Li2PdTeO6 in R3
functional: DFT (r2SCAN)
electron effective mass: 4.60 electron masses